Simulation summary

With r2SCAN+rVV10, we obtain for the reaction Mg-O + H2O → Mg-OH + H-O of one molecule with one Mg-O bond in vitreous MgAl2O4 (at one 2.14 Å bond picked for a low product, with the attacked Mg bonded to 5 O, and the leaving O to 2 Al and 2 Mg at angles of 106°, 116° and 130° to the bond, at the transition state) (remark: a learned potential made the glass; other bonds change too) a Bader charge of the attacked Mg of 1.68 e, a Bader charge of the leaving O of -1.64 e, a Bader charge of the molecule's O of -1.40 e and a Bader charge of the transferred H of 0.64 e. With r2SCAN+rVV10, we obtain for the reaction Mg-O + H2O → Mg-OH + H-O of one molecule with one Mg-O bond in vitreous CaMgSi2O6 (at one 2.01 Å bond picked as typical, with the attacked Mg bonded to 6 O, and the leaving O to 1 Si, 2 Mg and 1 Ca at angles of 100°, 110° and 126° to the bond, at the transition state) (remark: a learned potential made the glass; other bonds change too; the attacked bond doesn't fully break) a Bader charge of the attacked Mg of 1.67 e, a Bader charge of the leaving O of -1.50 e, a Bader charge of the molecule's O of -1.40 e and a Bader charge of the transferred H of 0.63 e.